We ran r²SCAN+rVV10 on a loss peak (mostly the O-H stretch of hydrogen-bonded OH bonded to two Zn) in the infrared difference spectrum (after less before, reacting groups only, field normal to the surface, 20 cm-1 line width) of the step O-H* + O-SiH2(NHtBu)* → (O)2SiH2* + tBuNH2 (earlier: SiH2(NHtBu)2 binds at O-H and loses NHtBu as tBuNH2) on amorphous InGaZnO4 with 6.9 OH/nm² (cell covering 1.2 square nanometres) (remark: not checked against measurements; one small patch, and a learned potential made the glass; the product may have lower forms) and found that its IR band strength lost per cell, taken as that of one line with the same peak amplitude is 20 km/mol.
We ran r²SCAN+rVV10 on a loss peak (mostly the Si-H stretch of SiH bonded to Ge and two Si) in the infrared difference spectrum (after less before, reacting groups only, field normal to the surface, 20 cm-1 line width) of the step H* + H* → H2(g) (at two bonded surface atoms (Ge-H and Ge-H)) on H-covered Si(110) (1.3 nm² cell) (remark: not checked against measurements; the product may have lower forms) and found that its IR band strength lost per cell, taken as that of one line with the same peak amplitude is 11 km/mol.